DFT results

Compound	Space group	Functional	Shear modulus [GPa]	Young's modulus [GPa]
trigonal ordered CsBa0.25Sr0.75AsO3	No. 143	DFT (r2SCAN)	20	50